Within DFT (r2SCAN), MoSi2-type FeAl2 [I4/mmm] (no spin) is found to have a mean atomic volume of 12.4 Å^3/atom.
sodium zinc germanide (Na2ZnGe3) [Cm] was studied in r2SCAN+rVV10, where its bulk elastic modulus equals 49 GPa.
Within DFT (r2SCAN), a (10-14) slab of lanthanum nickel silicide (LaNi2Si) [R-3m] (NM calculation) is found to have an E_surf of 1.28 J/m^2.
Within DFT (r2SCAN), manganese at an interstitial site in zirconium nickel silicide (ZrNi2Si2) [I4/mmm] (remark: with one Ni atom pushed out of its site) is found to have a relaxation volume Ω_rel of an interstitial manganese atom of 18.7 Å^3.